With LDA on r2SCAN+rVV10 geometries, we obtain for a freestanding HfO2 membrane with (100) faces and 6 cation layers, derived from the cubic Fm-3m polymorph (double-sided H2O adsorption, 1 per side per 25 Å² cell) (remark: not checked against measurements) a parent-crystal ΔE vs. bulk monoclinic (P21/c) of 166.0 meV per cation.